First-principles data

NbWS2Se2 (P3m1, No. 156) was studied in MACE-MPA-0 (machine-learned potential) (remark: doubtful: it includes the strain energy of another functional's geometry), where its ΔE_f equals -0.76 eV atom⁻¹. Pb2SnTaO6 (P4/mmm, No. 123) was studied in r2SCAN (remark: doubtful: it includes the strain energy of another functional's geometry), where its ΔE_f equals -1.92 eV atom⁻¹. TiTa2NbSi8 (Pmm2, No. 25) was studied in revTPSS (remark: doubtful: it includes the strain energy of another functional's geometry), where its ΔE_f equals -0.50 eV atom⁻¹. Ca3Ti2SnO9 (Amm2, No. 38) was studied in MACE-MPA-0 (machine-learned potential), where its ΔE_f equals -2.94 eV atom⁻¹.